Simulation summary

When Au16In9Pd2 (Cm) (intermediate pair configuration) is calculated with r2SCAN+SOC (remark: doubtful: it includes the strain energy of another functional's geometry), the energy of the pair relative to the two isolated defects is -0.046 eV.
We ran r2SCAN meta-GGA on substitutional Sn on the Sb site (next to 2 Au and 3 Se) in AuSb3Se3 (P2_1/m) (1 of 12 replaced) and found that its ΔE_sub is -0.29 eV.